- cubic cobalt (Fm-3m), under uniaxial tension along [111], all other stress components relaxed: GGA-PBEsol (remark: past the first instability in PBEsol) volume change at 27.5% tensile strain 19.7 %, volume change at 30% tensile strain 21.7 %, volume change at 32.5% tensile strain 23.6 %
- trigonal intermetallic Pd2Al3 (P-3m1), D5₁₃ structure, (11-20)[0001] shear, all other stress components relaxed: r²SCAN (remark: the indices depend on the axes' setting, which may be turned 180° about c from the usual one) volumetric strain at a shear strain of 18.4% 0.9 %, volumetric strain at a shear strain of 19.2% 0.7 %, volumetric strain at a shear strain of 21% -1.5 %
- tungsten (Im-3m), periodically ordered alloy containing 1 Ir_W per 16 W lattice sites, W15Ir cell in Pm-3m, no net charge, uniaxial-stress tension in [100], other stress components zero: r²SCAN volume change at 15% tensile strain 4.0 %
- cubic nickel disilicide (Fm-3m), C1 (fluorite) structure, fully relaxed tensile deformation in the [111] direction: r²SCAN (remark: past the first instability in r2SCAN) volume change at 27.5% tensile strain 13.5 %, volume change at 30% tensile strain 14.1 %, volume change at 32.5% tensile strain 14.2 %
- cubic zirconium nitride (Fm-3m), isotropic in-plane tensile strain, (111) orientation, out-of-plane lattice spacing optimized: r²SCAN (remark: past the first instability in r2SCAN) relative volume change at 12% biaxial strain 15.2 %, relative volume change at 14% biaxial strain 17.6 %, relative volume change at 16% biaxial strain 19.2 %, relative volume change at 17.2% biaxial strain 19.6 %, relative volume change at 18% biaxial strain 19.7 %, relative volume change at 19% biaxial strain 18.4 %
- copper (Fm-3m), periodically ordered alloy containing 1 Ru_Cu per 16 Cu lattice sites, charge-neutral Cu15Ru supercell (Im-3m) under uniaxial tensile stress along [110]: r²SCAN (remark: run without spin, though a magnetic state lies lower at the highest stress) volume change at 1% tensile strain 0.3 %, volume change at 2.5% tensile strain 0.7 %, volume change at 5% tensile strain 1.2 %, volume change at 6.2% tensile strain 1.3 %, volume change at 6.8% tensile strain 1.4 %, volume change at 7.5% tensile strain 1.4 %
- NbN (Fm-3m), in biaxial tension in (111), equal strains in the plane, free along its normal: r²SCAN (remark: in r2SCAN the structure is unstable, or nearly so, even before it's strained) relative volume change at 0.8% biaxial strain 0.5 %, relative volume change at 2% biaxial strain 1.5 %, relative volume change at 4% biaxial strain 3.4 %, relative volume change at 6% biaxial strain 5.3 %, relative volume change at 8% biaxial strain 7.0 %, relative volume change at 10% biaxial strain 8.4 %
- CaO (Fm-3m), in shear on (110) along [1-10], other stresses relaxed: r²SCAN volumetric strain at a shear strain of 1.4% 0.0 %, volumetric strain at a shear strain of 3.5% 0.2 %, volumetric strain at a shear strain of 7% 0.8 %, volumetric strain at a shear strain of 10.5% 1.8 %
- cubic aluminum nitride (F-43m), under uniaxial tension along [100], all other stress components relaxed: r²SCAN (remark: past the first instability in r2SCAN) volume change at 52.5% tensile strain 42.9 %
- rhombohedral antimony telluride (R-3m), tetradymite structure, uniaxial tension along [2-1-10], other stresses relaxed: r2SCAN+rVV10 (remark: past the first instability in r2SCAN+rVV10) volume change at 27.5% tensile strain -1.2 %
- hexagonal tungsten carbide (P-6m2), WC prototype, tensile loading in the [2-1-10] direction at fixed hydrostatic pressure P = 4 GPa, other stresses relaxed, stress and strain referenced to equilibrium at P: r²SCAN volume change at 30% tensile strain 9.9 %